According to r2SCAN+rVV10, Rh2Mn2MgP4 [Cmcm, #63] has a mean atomic volume of 15.0 Å^3/atom.

According to r2SCAN+U+rVV10, AgVO5N [P21/m, #11] has a formation enthalpy of -1.12 eV per atom.

At the DFT-r2SCAN level, Mn3MgTe6 [P-31c, #163] shows a mean atomic volume of 27.4 Å^3/atom.

At the DFT-r2SCAN level, the (311) surface of KBaTaReO6 [F-43m] shows a surface energy γ of 1.52 J m-2.

At the r2SCAN+rVV10 level, ZrNBr [Pmmn] shows a shear modulus μ of 30 GPa and an E-modulus of 73 GPa.

At the DFT-r2SCAN level, NiCo14 [P42/mnm, #136] shows a shear modulus μ of 68 GPa and an E-modulus of 183 GPa.

At the DFT-r2SCAN level, SnMoBa2As4 [P1, #1] shows a mean atomic volume of 28.1 Å^3/atom.

According to r2SCAN+rVV10, Nb2AlScTe6 [P-3m1, #164] has a formation enthalpy of -0.75 eV per atom.

According to DFT-HSE06, NaSrGeRuO6 [P4/nmm, #129] has a calculated E_g (direct) of 2.01 eV.

According to the RPA on the bulk modulus (on r2SCAN's orbitals), TaNbIr6 [P4/mmm] has a RPA bulk modulus of 343 GPa.

According to DFT-r2SCAN, TcLi2I6 [P-31m, #162] has a formation enthalpy of -0.66 eV per atom.

According to HSE06+D3, ScHfC2N5 [P-1] has a calculated E_g (direct) of 2.89 eV and a ρ of 5.78 g/cm3.

At the DFT-r2SCAN level, CuPdMo2 [P21, #4] (spin-restricted) shows a mean atomic volume of 14.5 Å^3/atom.

At the r2SCAN+rVV10 level, Pd2La2S5 [C2/m, #12] shows a ρ of 5.31 g/cm3, an energy relative to competing phases of 165 meV/atom, an E_coh per atom of 5.10 eV per atom and an electronic density of states at the Fermi level N(E_F) of 0.15 per eV per atom.

In experiments on GaAs (zinc-blende, F-43m), the surface energy is 0.86 J/m² ((110) face). According to DFT-r2SCAN, the (1 0 0) face of zincblende GaAs has a surface energy γ of 0.97 J m-2.

At the DFT-r2SCAN level, AlO4N [P61, #169] shows a mean atomic volume of 14.8 Å^3/atom.